With DFT (r2SCAN), we obtain for Sc2Rh3In2 (space group R-3m) a quadrupole coupling size (In) of 207 MHz and a highest NQR line (In) of 34.4 MHz.